DFT results

Task: estimate the HSE result for triclinic Li2InScSe3S in P1, #1.
Answer: theoretical lowest direct bandgap 3.522 eV

Task: estimate the GGA-PBEsol result for orthorhombic GeSi2 in Imma, #74.
Answer: volume 20.8 Å3/atom

In experiments on unstrained BP (adamantine, F-43m), the band gap is 2.0 eV (300 K).
Task: estimate the optB88-vdW result for zinc-blende BP in F-43m (-1.6% uniaxial strain along [001]).
Answer: theoretical energy gap 1.16 eV

Task: estimate the SevenNet-0 (machine-learned potential) result for In4AsP3 in Cm (on the lattice of In4SbP3) (remark: without LO-TO splitting).
Answer: highest optical phonon frequency at Γ 268 cm⁻¹

Task: estimate the rVV10 result for rhombohedral ScI3 in R-3, #148.
Answer: lowest q = 0 optical phonon frequency ν_opt (minus sign if imaginary) 44.35 cm⁻¹

Task: estimate the r2SCAN+D3(BJ) result for HfZr4S3Se7 in P3m1 (+3% uniaxial strain along [11-20], other dimensions held).
Answer: mean nearest-neighbor separation 2.632 Å, minimum first-shell coordination distance d_min of Hf 2.663 Å and first-shell Hf bond distance (max.) 2.688 Å

Q: What does SOGGA give for rhombohedral HfGeS2 in R-3m, #166?
A: The volume is 20.7 Å3/atom.

Q: What does r²SCAN give for monoclinic AgGeNS in C2/c, #15?
A: The volume is 20.1 Å3/atom.